Computed values

According to HSE06, the neutral point defect Zn$_\text{Sn}$ (site 2 of 3) in Sn$_{4}$Zn$_{3}$CaSr$_{2}$ (P-4m2) (30 atoms per supercell, pure elements as reference) (remark: doubtful: it includes the strain energy of another functional's geometry) has a defect formation energy of 0.30 eV.